Simulation summary

PbSiAsSb [R3m] by LDA -> average volume per atom 31.6 Å³/atom
ScVSi4 [F222] by MACE-MPA-0 (machine-learned potential) -> average volume per atom 14.2 Å³/atom
SnMg2SiO6 [No. 9] by PBEsol -> average volume per atom 11.1 Å³/atom
La8O4Se7S [No. 1] by MACE-MPA-0 (machine-learned potential) -> average volume per atom 24.4 Å³/atom